First-principles data

Crystal; Symmetry; Functional; Mean net atomic charge of Mo from Bader analysis [e]; Mean net atomic charge of Fe from Bader analysis [e]; Mean net atomic charge of Ge from Bader analysis [e]
MoFeGe; F4̄3m; r2SCAN; 0.73; -0.45; -0.29